Hf$_{0.5}$Zr$_{0.5}$O$_2$ in the antipolar Pbca structure with a cation-site Si doping level of 6.25%, ε$_{xx}$ = ε$_{yy}$ = +1% referred to the polar phase's (111) plane, this phase's own lowest-energy orientation, one SQS realization, Hf$_{15}$Zr$_{15}$Si$_2$O$_{64}$ by r2SCAN+rVV10 → V per cation 33.49 Å3, average biaxial film stress σ$_f$ (compressive negative) 5.2 GPa
IGZO (space group P2/m), H interstitial defect, Ga and Zn ordered in rows, charge +1, atom: Ga with 4 O at 1.85 to 1.88 Å, 3.6 Å from the defect by PBEsol ΔSCF on r2SCAN geometries (remark: such values missed their lab check, which had only other elements) → ΔE$_B$(Ga 2p) relative to the perfect crystal 0.58 eV
bare CoSi2(111), ending in a Si-Co-Si trilayer, surface Si atom (bonded to 3 Co and 2 Si, and to Cl of the adsorbate; level with the adsorbate-free surface's top heavy atom) beside reacted InCl3 (split into Cl2In (on Co and Si) and Cl (on Co and Si)), coverage 0.91 per nm² by RPBE ΔSCF on r2SCAN+rVV10 geometries (remark: its lab check passed, but had no case like this; other products may be lower) → Si 2p3/2 BE (vs. E$_F$, one-point calibration to experiment) 99.73 eV, binding energy offset of the silicon 2p3/2 photoemission peak from the substrate's own peak 0.24 eV
gaseous ZrF2Cl, name: chlorodifluorozirconium by binary-encounter-Bethe (BEB) theory on Hartree-Fock orbitals with an ωB97M-V threshold (remark: not checked against measurements; Hartree-Fock's electronic state may differ from DFT's) → peak electron-impact total ionization cross section (TICS) 8.61 Å², electron energy E$_{max}$ at peak ionization cross section 88 eV